Calculated properties

Crystal, Symmetry, Case, Theory, Result
Pb3Ge2Sn, Imm2, -, AM05, formation energy from the elements 0.3 eV per atom
Y3ScAs3S, Amm2, -, r2SCAN, computed bandgap energy 0.0 eV
CaAuB, P-6m2, -, N12, atomic volume 18 Å^3/atom
LaH2I, P-3m1, +3.6% shear strain between [11-20] and [0001], rVV10, E_strain 0.799 meV per atom; shear stress σ_s 0.305 GPa